First-principles data

formula  symmetry  system  method  remark  result
Ga$_{4}$P$_{2}$AsSb  P3m1  under uniaxial strain of -1% in the [1-100] direction  DFT-HSE06  -  computed min. direct gap 0.270 eV
Ag4OBrI  I4mm  -  TPSS  -  computed E$_{gap}$ 0.00 eV
Cs$_{2}$KRbAu$_{2}$P$_{2}$  Pm  -  DFT-PBEsol  -  isotropic aggregate V$_{P}$ 2.378 km/s; aggregate shear-wave velocity V$_{S}$ 1.205 km/s; Debye temperature (elastic) 127.8 K
K$_{2}$ScInCl$_{6}$  R-3  -  DFT-PBEsol  -  cell volume per atom 30.0 Å^3/atom
Ti2Al  P63/mmc  -  rev-vdW-DF2  -  density of states within about 0.2 eV of the Fermi energy 1.149 states/eV per atom
CdAu$_{2}$Al  P4/mmm  -  DFT-HSE06  -  incompressibility 112 GPa
Sn3Se4  C2/m  -  r2SCAN+rVV10  -  density of states within about 0.2 eV of the Fermi energy 0.382 states/eV per atom
YTiN$_{2}$  R-3m  lattice fixed to that of YHfN$_{2}$  DFT-r2SCAN  -  lowest Γ-point phonon frequency excluding acoustic modes (imaginary reported as negative) 120.3 cm⁻¹
WGeSi  C2/c  -  DFT-PBEsol  -  density of states within about 0.2 eV of the Fermi energy 0.386 states/eV per atom; G$_{H}$ 102.3 GPa; E$_{VRH}$ 263.7 GPa; Drude plasma energy ħω_p averaged over directions 3.577 eV; directionally averaged resistivity–mean free path product 18.35 10⁻¹⁶ Ω m²; ν (Hill average) 0.289
SrMgCdN$_{2}$  I4mm  -  HSE12s  -  computed min. direct gap 0.874 eV
TaNbCN  Pmm2  -  DFT-r2SCAN  -  density of states within about 0.2 eV of the Fermi energy 0.521 states/eV per atom; mean Fermi speed 3.840 10⁵ m/s; Drude plasma energy ħω_p averaged over directions 4.592 eV; directionally averaged resistivity–mean free path product 10.19 10⁻¹⁶ Ω m²
MoAlB$_{4}$  P6/mmm  under uniaxial strain of -1.6% in the [1-100] direction  PET-OMat-S (machine-learned potential)  -  lowest Γ-point phonon frequency excluding acoustic modes (imaginary reported as negative) 145.3 cm⁻¹
1T-PtS2  P-3m1  +2.25% shear strain between [1-100] and [0001]  HSE06+D3  -  computed min. direct gap 1.675 eV; total energy per atom referenced to zero strain 0.527 meV per atom; shear stress 0.408 GPa
CaZn$_{4}$S$_{5}$  I-4m2  -  DFT-r2SCAN  -  computed E$_{gap}$ 2.50 eV
Al3Ti3In2  Amm2  on the lattice of Mg3Ti3In2  DFT-PBEsol  -  magnetic moment per atom 0.05 μ_B/atom
beta-Be$_{3}$N$_{2}$  -  -  PET-OMAD-S (machine-learned potential)  -  lowest Γ-point phonon frequency excluding acoustic modes (imaginary reported as negative) 236.6 cm⁻¹
NaSbTe$_{2}$  C2/m  -  DFT-r2SCAN  -  cell volume per atom 31.8 Å^3/atom
HgZn$_{3}$Te$_{4}$  P3m1  -  DD-RSH-CAM  -  computed E$_{gap}$ 1.46 eV
V$_{5}$Sn  Cmmm  -  DFT-PBEsol  -  incompressibility 182 GPa
Cd$_{3}$Hg$_{2}$S$_{4}$Te  Imm2  biaxially strained by +3% in the (100) plane, cell otherwise fixed  DFT-PBEsol  -  lowest Γ-point phonon frequency excluding acoustic modes (imaginary reported as negative) 20.68 cm⁻¹
HfS$_{2}$  P6$_{3}$mc  -  optB88-vdW  -  lowest Γ-point phonon frequency excluding acoustic modes (imaginary reported as negative) 33.81 cm⁻¹
LiSc$_{2}$BiO$_{6}$  R3  at 8 GPa  DFT-PBEsol  without LO-TO splitting  maximum zone-center phonon frequency (no LO-TO splitting) 656 cm⁻¹
YNaSTe  Cmmm  -  DFT-PBEsol  -  incompressibility 53 GPa
Cu$_{2}$SiS$_{3}$  Cmc2$_{1}$  -  PET-OMat-S (machine-learned potential)  -  cell volume per atom 17.8 Å^3/atom